Calculated properties

## AgPdNbO₄ in Pca2₁
r²SCAN results
average volume per atom: 12 Å3/atom